Computed values

Crystal	Space group	Case	Functional	Remark	Result
fragmentation of gaseous SnCl₄(NH₃)⁺ to SnCl₃(NH₃)⁺ and a neutral Cl atom	-	-	ωB97M-V//ωB97X-D3(BJ)	not checked against measurements	dissociation energy (T = 0 K) 0.39 eV
elementary step NHNH* → 2NH* on the Ru(101̄1) surface	-	-	optB88-vdW//rev-vdW-DF2	the same calculation in rev-vdW-DF2 missed its lab check	activation energy (E_a) relative to the adsorbed reactant state 0.56 eV; apparent activation energy relative to the gas-phase reactant -2.77 eV
lone antimony adatom on suspended monolayer 1H-MoTe₂ with one oxygen dopant replacing an Te atom of the upper face	-	at the site where it settles coming from above	r²SCAN+rVV10	this method missed its lab check	h above the central plane of the sheet 4.04 Å
cubic indium phosphide	F4̄3m	In-site Co	DD-RSH-CAM	a further charge may be stable; this method missed its lab check	highest stable defect charge state 0.00 e; lowest thermodynamically stable charge state -1 e
4-layer stack of InSe in AbbA CaaC AbbA BaaB stacking	-	stacking listed bottom to top, anions in uppercase	rev-vdW-DF2	not checked against measurements	lattice constant a (taken from the isolated layer and kept fixed) 4.035 Å; interlayer E_bind (per interface) 15.74 meV/Å^2; electrostatic potential step Δφ across the slab (vacuum above minus below) -1.4 mV; out-of-plane dipole moment per unit area P_2D (positive upward) -0.012 pC/m
initially bare c-TaN(100), with 1.3 N per nm² each exchanged for 3 F	-	0.77 nm² surface cell	r²SCAN+rVV10	r2SCAN+rVV10's magnetism here may be an artefact; the starting surface has a lower form	electronic work function 4.48 eV; work function change relative to the unmodified surface 1.35 eV
monoclinic HfO₂ (space group P21/c) with 12.5% Ce on the cation sublattice, the dopants stacked plane by plane in adjacent cation planes perpendicular to the c axis of the polar phase	-	σ = 0, Hf₂₈Ce₄O₆₄ supercell	r²SCAN+rVV10	-	tr(ε^S)/3 (static, relative) 19.2; ε_min^S (static, smallest principal value) 16.1; intermediate principal low-frequency dielectric constant at constant strain, ionic plus electronic 19.9; largest principal static relative permittivity ε^S 21.5
antipolar orthorhombic (Pbca) HfO2 with Ti on 6.25% of the cation sites	-	clamped to the polar phase's (001) plane at -3% biaxial strain, in its own lowest orientation, one quasi-random Hf30Ti2O64 cell	LDA	not checked against measurements	total energy relative to the ferroelectric orthorhombic (Pca2_1) film -94.1 meV per formula unit
CoH(PF₃)₃* dissociation into CoH(PF₃)₂* and PF₃* on the Co/Si-terminated CoSi(100) surface	-	-	harmonic transition-state theory on r²SCAN+rVV10//rev-vdW-DF2	the same calculation in rev-vdW-DF2 missed its lab check on barriers; the energy of spin polarization is rev-vdW-DF2's; the slab's lower magnetic state isn't used	log10 of the rate constant of the forward reaction in s⁻¹ at 200 °C 8.4; log10 of the rate constant of the forward reaction in s⁻¹ at 300 °C 9.1; log10 of the rate constant of the forward reaction in s⁻¹ at 400 °C 9.7
clean (110) surface of tungsten	-	reaction Hf(NMe2)4 → C8H23HfN4* + H* (by C-H scission; Hf(NMe2)4 = tetrakis(dimethylamido)hafnium) at a full inhibitor layer of methanesulfonic acid (bound by MeSO3H → CH3SO3* + ½ H2; 6.1 per nm²), less one molecule per cell,, 1.48 nm² supercell	r²SCAN+rVV10	an unconfirmed saddle; the inhibitors move aside, over an unknown barrier	d(C–H) of the reacting pair at the TS 1.55 Å; d(H–W) of the reacting pair at the TS 1.95 Å; d(C–W) of the reacting pair at the TS 3.37 Å
gas-phase reaction WF6 + SiH3OSiOSiH3 → W(SiF(OSiH3)2)F5	-	second reactant: a molecular model of a twofold Si, which is a silylene; surface modeled: silica	ωB97X-D3(BJ)	-	tungsten–fluorine distance across the broken bond in the product 3.44 Å; residual W···F Mayer bond order in the product after cleavage of that bond 0.00; length of the newly formed W–Si bond in the product 2.55 Å; Mayer's bond order for the new tungsten-silicon bond in the reaction product 0.86; length of the newly formed Si–F bond in the product 1.58 Å; Mayer's bond order for the new silicon-fluorine bond in the reaction product 1.22
amorphous SiO₂ surface bearing 4.1 OH groups per nm²	-	HfCl4 adsorbed on a full inhibitor layer of butylphosphonic acid (bound by BuPO3H2 + OH* → PC4H10O3* + H2O; 3.4 per nm²), 1.45 nm² supercell	rev-vdW-DF2//r²SCAN+rVV10	not checked against measurements; includes a rearrangement of the surface; one patch of a glass that a learned potential made; the slab has a lower form	energy of molecular adsorption, with negative values meaning bound -1.62 eV
4H-silicon carbide	-	Si-site Cu, 4H polytype, charge 0, spin 3/2, on the hexagonal site of Si, about C3v symmetry, nucleus: C with 4 Si at 1.88 to 1.89 Å, 4.75 Å from the atom with the most spin, mean of 3 alike	PBEsol on HSE06 geometries	-	isotropic ¹³C hyperfine coupling constant 3.43 MHz; dipolar part of the ¹³C hyperfine interaction, (A∥ − A_iso)/2 1.31 MHz; Voronoi atomic spin population ρ 0.037 electrons
V_Si near the SiO₂/Si(110) interface	-	Si side of interface 1, 1.0 Å in, 1×O + 3×Si bonding	TASK	one site in one model; shallow levels aren't counted; includes a wider rearrangement of the stack	thermodynamically stable charge state with the Fermi level at the Si valence band maximum 1 e; stable charge state at the Si CBM -1 e
low-density amorphous InGaZnO₄ (4.75 g/cm³)	-	Zn atom (bonded to 4 O at 1.90 to 1.99 Å), melt-quench model no. 5, without defects	LAK on r²SCAN geometries	such values missed their lab check; a learned potential made the glass; the sign means little, as η is near 1	⁶⁷Zn quadrupole coupling C_Q (eQV_zz/h) 18.4 MHz
perovskite SrSnO3	-	(110) film at 0% biaxial strain, space group P-1, pseudocubic axes a ≤ b	LDA	the same calculation in PBEsol on the r2SCAN+rVV10 structure missed its lab check; functionals give different space groups	optical dielectric constant along the a axis 4.35; electronic dielectric constant ε_∞ along b 4.37; cc component of the high-frequency dielectric tensor ε_∞ 4.37
amorphous HfO2 with 6.7 OH per nm²	-	reaction O-H* + Ru(tmm)(CO)3 → O-Ru(CO)3(tmm·H)* (Ru(tmm)(CO)3 = tricarbonyl(trimethylenemethane)ruthenium) at a full inhibitor layer of ethanol (bound by EtOH + OH* → C2H5O* + H2O; 5.9 per nm²), less one molecule per cell,, 1.19 nm² cell	r²SCAN+rVV10	not checked against measurements; from a constrained structure, not a true saddle; one patch of a glass that a learned potential made	transition-state energy relative to the separated reactants 1.66 eV; activation barrier from the adsorbed state 2.33 eV; change in transition-state energy on inhibition, inhibited minus uninhibited, most favourable site on each surface 1.37 eV
B20 PdAl	-	-	PBEsol	not checked against measurements	combined area of the spin-up and spin-down Fermi surfaces 16.2 Å⁻²; mean Fermi velocity v_F 6.28 ×10⁵ m/s; g(E_F), electronic density of states per atom at the Fermi level 0.253 states/(eV atom)
amorphous Al2O3 with 7.2 OH per nm²	-	reaction WF6 → WF5* + F* at a full inhibitor layer of aniline (bound by aniline + OH* → C6H6N* + H2O; 4.5 per nm²), 1.11 nm² cell	rev-vdW-DF2//r²SCAN+rVV10	not checked against measurements; one patch of a glass that a learned potential made; the slab has a lower form	final-state energy with products adsorbed, relative to reactants at infinite separation 2.29 eV
gas-phase reaction Sb(NEtMe)3 → Sb(NEtMe)2 + NEtMe	-	-	r²SCAN-D4//PBE0-D3(BJ)	not checked against measurements	bond dissociation enthalpy at 298 K 203.9 kJ/mol
single Cr atom on freestanding 1T-ZrS₂ monolayer with two S vacancies at nearest sites on opposite faces	-	-	r²SCAN+rVV10	not checked against measurements; the empty opening is metastable	activation energy for penetration of the sheet from the site where it lands 1.48 eV
C (carbon)	Fd3̄m	tensile loading in the [110] direction, uniaxial stress state	r2SCAN	past the first instability in r2SCAN	shortest C–C bond length at peak stress among bonds present in the unstrained crystal 1.5 Å; length of the longest original C–C bond at the stress maximum 1.82 Å
HfO2 on Ge(001)	-	O atom (bonded to 4 Hf at 2.07 to 2.28 Å; 4.4 Å into the amorphous HfO2 from the interface) in a stack	r²SCAN ΔSCF on HSE06 geometries	atoms' shifts narrowly missed their lab check; one small model of the interface	core-level shift (CLS) of O 1s from its mean binding energy at interior sites of the amorphous HfO₂ 0.24 eV
amorphous In-Ga-Zn oxide (In:Ga:Zn = 2:1:1)	-	O vacancy holding one H (charge 0; as H on metal; the missing O was bonded to 3 In and 1 Zn; nearest metals In at 1.8 Å, Zn at 2.1 Å, In at 2.2 Å, In at 2.4 Å and Ga at 3.3 Å)	r2SCAN	not checked against measurements; a learned potential made the glass; it may ionize in a larger cell; this form is never the stable one in HSE06	standard deviation σ of the entire In, Ga and H hyperfine pattern in ESR 257.2 mT; rms width of the whole ESR spectrum from In, Ga and H hyperfine coupling with the dominant nucleus omitted 163.7 mT; spin participation number divided by the number of atoms in the cell (N ≈ 170) 0.056
benzotriazole adsorbed on Co(0001), with a full layer of H in fcc hollows	-	coverage 1.19 per nm², intact	r²SCAN+rVV10	-	d_min(N_ads···Co_surf), nonbonded 3.59 Å
bare Si(100), with buckled dimers (p(2×2))	-	recoil ejection of Si from the surface, kick along the outward normal to the Si atom, which has 4 Si-Si bonds to the surface and lies 1.46 Å below the highest atom, 1.18 nm² cell at 0 K	r2SCAN	-	mean length of its Si-Si bonds to the surface (before the kick) 2.37 Å
gaseous OsMe⁺	-	quintet, cation of: methylosmium	ωB97X-D3(BJ)	-	internuclear separation R(Os–C) 2.002 Å
elementary step NiCl₂* + H* → NiCl* + HCl* on Ni/Si-terminated NiSi(111)	-	-	harmonic transition-state theory on RPBE//rev-vdW-DF2	the saddle is only one stage's, and another may be higher; a lower minimum lies just before the saddle; DFT didn't follow the whole path	log10 of the site-normalized forward rate constant in s⁻¹ at unit coverages, 200 °C 2.6; log10 of the site-normalized forward rate constant in s⁻¹ at unit coverages, 300 °C 4.4; log10 of the site-normalized forward rate constant in s⁻¹ at unit coverages, 400 °C 5.8
R3m InGaZnO₄ with 2.78% of the O atoms replaced by H (1.4×10²¹ cm⁻³)	-	crystal with Ga and Zn in separate layers, periodic array of neutral dopants, site beside 1 Ga and 3 Zn, at the undoped r2SCAN lattice, site symmetry m, no spin-orbit coupling	TASK on r²SCAN geometries	not checked against measurements	Fermi energy E_F above the conduction-band minimum (CBM) 1.064 eV
SiBr₃N(CH₃)₂ adsorbed on C54-TiSi₂(111) with Si termination	-	-	optB88-vdW//rev-vdW-DF2	the same calculation in rev-vdW-DF2 missed its lab check on binding energies	harmonic Gibbs free energy of adsorption at 10 Pa and 200 °C 0.58 eV; harmonic Gibbs free energy of adsorption at 10 Pa and 300 °C 0.86 eV; harmonic Gibbs free energy of adsorption at 10 Pa and 400 °C 1.15 eV
GaN	P63mc	Ge on Ga's site at the I1 stacking fault on (0001), charge +1	PBEsol on r²SCAN geometries	not checked against measurements	dopant segregation energy at the site closest to the fault plane, taken from the side of the polar fault with the lower dopant energy, negative values meaning segregation is favored 0.011 eV; dopant segregation energy at the most favorable site near the fault, taken from the side of the polar fault with the lower dopant energy, negative values meaning segregation is favored 0.001 eV
monoclinic ZrO₂(001)/amorphous SiO₂ stack	-	O atom (bonded to 2 Zr at 1.93 to 1.95 Å with an angle of 155°; 0.7 Å into the monoclinic ZrO2 from the interface) in a stack	HSE06 ΔSCF	atoms' shifts narrowly missed their lab check; one small model of the interface	ΔBE of O 1s (reference: mean line inside monoclinic ZrO₂) -0.54 eV